[LDA] In₆PAs₃Sb₂ (Pmm2, orthorhombic): enthalpy of formation = -0.14 eV per atom